## Ca$_2$Ag (space group No. 140)
GGA-PBEsol results
volume: 29.7 Å³/atom